Simulation summary

AuLaBaSi₃ (Amm2, orthorhombic), substitutional bismuth on the silicon site (site 1 of 6), 1 of 12 replaced
functional: LDA
D(E) averaged from about 0.4 eV below to about 0.4 eV above EF: 0.507 states/eV per atom

YbSi (Cmcm), neutral O interstitial, 32-atom cell
functional: PBEsol
D(E) averaged from about 0.4 eV below to about 0.4 eV above EF: 0.340 states/eV per atom